Computed values

Formula	Symmetry	System	Theory	Energy relative to the unstrained cell [meV/atom]	Mean in-plane stress, positive in tension [GPa]
double perovskite strontium magnesium tungstate	No. 87	-2% (001) biaxial strain	PET-OMAD-S (machine-learned potential)	7.700	-5.140
Co₃Ti₃Ge₂Si	No. 174	+1.5% (101̄0) biaxial strain	MACE-MPA-0 (machine-learned potential)	4.622	3.564